DFT (r2SCAN) predicts that Ga2Ca3N4 in C2/c, monoclinic has an electron mass (at 14° from c) of 0.25 m_e, an electron mass (along b) of 0.27 m_e and an electron mass (at 14° from the normal to the bc plane) of 0.35 m_e.
r²SCAN shifted to the HSE06 gap predicts that β-bismuth oxide has a refractive index at long wavelengths of 2.35, an electronic permittivity of 5.50, a refractive index at 589 nm of 2.47, a birefringence at long wavelengths of 0.032, a birefringence at 589 nm of 0.038 and an onset of direct absorption at 1 per μm of 2.87 eV. Experiment gives Bi2O3 (P21/c) a refractive index of 2.45 (at 589 nm).
r²SCAN+rVV10 predicts that C12H8Br2CuN2O5 in P-1, triclinic has a mean Bader charge (N) of -1.32 e, a mean Bader charge (H) of 0.26 e, a mean Bader charge (Cu) of 1.21 e, a mean Bader charge (C) of 0.47 e, a mean Bader charge (O) of -1.24 e and a mean Bader charge (Br) of -0.04 e.
DFT (r2SCAN) gives Sn6Fe4Sr in Fmm2, orthorhombic a calculated band gap of 0.00 eV.